First-principles data

When Ru$_{16}$Si$_{16}$H in I4/mmm, tetragonal (spin polarisation off) is calculated with r2SCAN, the calculated band gap is 0.0 eV.
We ran r2SCAN on Ta$_2$WB$_2$C$_2$ in P6$_3$/mmc, hexagonal (remark: the magnetic order is undecided) and found that its largest atomic moment is 0.07 μB, its magnetisation is 0.08 T, its size of the spin polarisation at Fermi level is 27 % and its lead of parallel spins over the best other order is 0.9 meV per magnetic atom.
We ran r²SCANh on InGaBr$_3$ in Pc, monoclinic and found that its calculated least direct gap is 3.61 eV, its density is 3.94 g/cm³ and its energy above competing phases is 64 meV/atom.
When YBi7S12 in P21/m is calculated with r²SCAN+rVV10, the formation energy is -0.7 eV per atom.
We ran r2SCAN on the neutral Mg vacancy (VMg) in Mg$_2$CoNiIr$_2$ in Ama2, orthorhombic (Mg-rich limit) and found that its formation energy is 2.8 eV.
When Cs$_3$Ga$_{13}$As$_{10}$ in R$\bar{3}$, rhombohedral is calculated with r2SCAN, the formation energy is -0.4 eV per atom.
When MoO$_3$ in R3c, rhombohedral is calculated with r2SCAN, the depth of the self-trapped electron's level is 0.83 eV and the electron self-trapping energy is 0.08 eV.
We ran r2SCAN on the (010) facet of Lu$_2$RuAl in Amm2, orthorhombic and found that its work function is 3.1 eV.
When the (110) facet of AcAsS in P4mm, tetragonal is calculated with r2SCAN, the surface energy is 0.9 J/m².
When Th$_2$Pt$_2$PbSn in P$\bar{4}$m2, tetragonal is calculated with r²SCAN+rVV10, the volume is 26 Å³ per atom.
When PdAu$_9$Ta$_{12}$N$_{10}$ in Pmm2, orthorhombic is calculated with r2SCAN, the calculated band gap is 0.0 eV.
When sodalite-type ZnSe is calculated with HSE06, the calculated least direct gap is 2.36 eV and the calculated band gap with spin-orbit coupling is 2.28 eV. When ZnSe (F-43m) is measured, the band gap is 2.58 eV (298 K, direct). When ZnSe (cubic, F-43m) is measured, the band gap is 2.8 eV.